DFT results

Al₃CoIrNiZr₃ [#174]
functional: hybrid DFT (HSE06)
computed band gap: 0.00 eV

GePdTi [#189], under uniaxial strain of -1% in the [1-100] direction
functional: hybrid DFT (HSE06)
computed band gap: 0.00 eV

Au₄Ba₃Ca₃Cd [#8]
functional: PET-MAD-S 1.6 (machine-learned potential)
shear modulus (Hill average): 13.88 GPa
Young's modulus (Hill average): 36.70 GPa
Poisson's ratio (Hill average): 0.322
longitudinal speed of sound in a polycrystal: 2.763 km/s
transverse speed of sound in a polycrystal: 1.417 km/s
elastic Debye temperature: 150.0 K

Cd₂HgTe₅Zn₂ [#119]
functional: DFT (PBEsol)
elastic Debye temperature: 173.6 K